Simulation summary

Pca2_1 ZrO2 (010) slab in vacuum (6 cation layers), c-polar, 2×1 surface cell (54 Å²), clean faces, 2 Al_Zr + 1 V_O, in the middle of the film
functional: r²SCAN+rVV10
remark: not checked against measurements; the doped film is only metastable
average ECN of Al: 4.3
⟨d_bond⟩ of Al: 1.829 Å
⟨q_Bader⟩ of Al: 2.50 e
Al–Al nearest-neighbour separation: 3.54 Å
distance from the O vacancy to the nearest Al atom: 3.48 Å
avg. bond-vector change (far from dopants): 0.15 Å